First-principles data

## HfGeO4 (Cmmm)
PBE results
remark: without LO-TO splitting
highest phonon wavenumber at q = 0 (without LO–TO splitting): 774 cm-1

## ordered InSb0.25As0.75 (No. 215), +3% biaxial strain in the (001) plane, other dimensions held
MACE-MPA-0 (machine-learned potential) results
strain energy per atom: 16.91 meV/atom
mean biaxial stress (tension positive): 2.724 GPa